Computed values

## Be2HgZnTeSe3 in Cm, +1.6% biaxial strain in the (001) plane, other dimensions held
PBEsol results
hole conductivity effective mass (directional harmonic mean): 0.228 m₀
strain energy: 4.964 meV per atom
mean in-plane normal stress in the tension-positive convention: 2.205 GPa

## Cu2ZnY2S5 in Cm
PBEsol results
remark: doubtful
hole conductivity effective mass (directional harmonic mean): 1.106 m₀

## ScAgCu2F8 in I-4
PBEsol results
largest on-site spin moment: 0.660 Bohr magnetons

## ZrVFe3Co in R3m
PET-OMat-S (machine-learned potential) results
VRH shear modulus G: 57.91 GPa
E_Hill: 153.3 GPa
elastic stiffness coefficient c11: 225.7 GPa
elastic stiffness coefficient c12: 84.02 GPa
elastic stiffness coefficient c13: 111.4 GPa
elastic stiffness coefficient c33: 249.6 GPa